First-principles data

## Ti10Mo6N15 [Im-3m]
DFT-r2SCAN results
volume: 10 Å³ per atom

## monoclinic Hg1 Mg2 Te3 [Cc, No. 9]
r2SCAN+rVV10 results
density: 5.17 g/cm³
energy above competing phases: 12 meV/atom
cohesive energy: 2.71 eV/atom

## rhombohedral Cu1 Lu2 Na1 Se4 [R3m, No. 160]
r2SCAN+rVV10 results
net moment: 0.0 μB per atom

## tetragonal K1 Mo1 Pb14 S16 [I4/mmm, No. 139]
r2SCAN+rVV10 results
energy of formation: -0.7 eV per atom

## WO3 [P63cm]
DFT-HSE06 results
net moment: 0.0 μB per atom

## hexagonal B1 Ge2 Ir6 [P-62m, No. 189]
DFT-r2SCAN results
density: 18.01 g/cm³
energy above competing phases: 269 meV/atom
cohesive energy: 6.25 eV/atom
states at Fermi level: 0.75 per eV per atom

## tetragonal Ge8 Ni8 Y3 [P4/mmm, No. 123]
DFT-r2SCAN results
calculated band gap: 0.0 eV

## monoclinic Ca1 La1 N3 [Cm, No. 8], He(i) defect
DFT-r2SCAN results
binding energy of one added He atom: -1.36 eV
volume that one added He atom takes up: 7.7 Å³
change of the cell's net moment with one He atom added: 0.00 μB

## AlTiAsO6 [P321]
DFT-HSE06 results
energy of formation: -2.4 eV per atom

## (013) monoclinic Cu5 Li1 O12 Pt6 surface [P2/m, No. 10]
DFT-r2SCAN results
remark: on (013), with the saddle 1.15 eV below the gas
barrier to splitting gaseous H2O in r2SCAN: 0.00 eV

## orthorhombic Ba2 H1 Hf1 Lu1 O5 [Cmcm, No. 63]
DFT-r2SCAN results
energy of formation: -3.2 eV per atom

## monoclinic Ag11 As3 Ga1 Gd1 Se16 [Cm, No. 8]
DFT-r2SCAN results
density: 5.84 g/cm³
energy above competing phases: 59 meV/atom
cohesive energy: 3.02 eV/atom

## tetragonal Bi1 Cl4 Cu1 [I41/a, No. 88]
DFT-HSE06 results
calculated least direct gap: 2.80 eV
calculated band gap with spin-orbit coupling: 1.76 eV

## trigonal C1 Co2 Fe1 [P-3m1, No. 164]
DFT-r2SCAN results
net moment: 0.0 μB per atom

## monoclinic Pd5 Ti2 [C2/c, No. 15]
DFT-r2SCAN results
volume: 15 Å³ per atom

## triclinic Bi6 Ca1 O20 P4 [P-1, No. 2]
DFT-r2SCAN results
net moment: 0.0 μB per atom